Crystal & Space group & Theory & Result \\
\hline
beta-MoGe2 & - & PBEsol & elastic constant C13 89.25 GPa; elastic constant C33 367.6 GPa; elastic constant C44 153.9 GPa; Poisson's ratio (Hill average) 0.187; longitudinal speed of sound in a polycrystal 6.408 km/s; transverse speed of sound in a polycrystal 3.975 km/s \\
MgCd2ZnSe4 & No. 111 & PBEsol & elastic constant C13 46.96 GPa; elastic constant C33 65.92 GPa; elastic constant C44 25.42 GPa; Poisson's ratio (Hill average) 0.352; longitudinal speed of sound in a polycrystal 3.933 km/s; transverse speed of sound in a polycrystal 1.877 km/s \\
PtPdAuGa & No. 99 & r2SCAN & elastic constant C13 161.5 GPa; elastic constant C33 213.6 GPa; elastic constant C44 57.93 GPa; Poisson's ratio (Hill average) 0.388; longitudinal speed of sound in a polycrystal 3.936 km/s; transverse speed of sound in a polycrystal 1.686 km/s \\
Ir2NiSn & No. 123 & r2SCAN & elastic constant C13 211.1 GPa; elastic constant C33 319.0 GPa; elastic constant C44 133.0 GPa; Poisson's ratio (Hill average) 0.311; longitudinal speed of sound in a polycrystal 4.955 km/s; transverse speed of sound in a polycrystal 2.595 km/s \\
Mg3Al2S6 & No. 146 & PBEsol & elastic constant C13 27.54 GPa; elastic constant C33 74.35 GPa; elastic constant C44 16.85 GPa; Poisson's ratio (Hill average) 0.306; longitudinal speed of sound in a polycrystal 5.471 km/s; transverse speed of sound in a polycrystal 2.892 km/s \\
CoNi2In3 & No. 164 & PBEsol & elastic constant C13 87.73 GPa; elastic constant C33 236.6 GPa; elastic constant C44 31.72 GPa; largest spin moment on one atom 0.530 μB; Poisson's ratio (Hill average) 0.376; longitudinal speed of sound in a polycrystal 4.394 km/s \\
MgCd3S2Se2 & R3m & r2SCAN & elastic constant C13 38.76 GPa; elastic constant C33 90.63 GPa; elastic constant C44 14.35 GPa; Poisson's ratio (Hill average) 0.362; longitudinal speed of sound in a polycrystal 4.117 km/s; transverse speed of sound in a polycrystal 1.913 km/s \\
HfZrIr2Co2Tl2 & No. 115 & PBEsol & elastic constant C13 164.6 GPa; elastic constant C33 224.8 GPa; elastic constant C44 87.33 GPa; largest spin moment on one atom 1.008 μB; Poisson's ratio (Hill average) 0.360; longitudinal speed of sound in a polycrystal 4.177 km/s \\